Calculated properties

Task: estimate the AK13 result for an iridium substitutional on zirconium (Ir_Zr) in tetragonal O2Zr (sublattice concentration 1/16).
Answer: net spin magnetisation per cell 1 μ_B and largest local spin magnetic moment μ_spin 0.762 μ_B

Task: estimate the GGA-PBEsol result for an antimony substitutional on sulfur (Sb_S) (next to 2 Ac, 1 La and 3 Rb) in AcLaRb2S4 in P2/m (sublattice concentration 1/16).
Answer: net spin magnetisation per cell 1 μ_B and largest local spin magnetic moment μ_spin 0.491 μ_B

Task: estimate the rSCAN result for a ruthenium substitutional on strontium (Ru_Sr) in tetragonal perovskite HfO3Sr (sublattice concentration 1/6).
Answer: net spin magnetisation per cell 4 μ_B and largest local spin magnetic moment μ_spin 3.327 μ_B

Q: What does vdW-DF2 give for a neutral O vacancy in TaOCl2Br in C2/m (30-atom cell) (remark: doubtful: the moment doesn't fit the electron count, so bands are partly filled on this k-mesh)?
A: The net spin magnetisation per cell is 1.306 μ_B and the largest local spin magnetic moment μ_spin is 0.359 μ_B.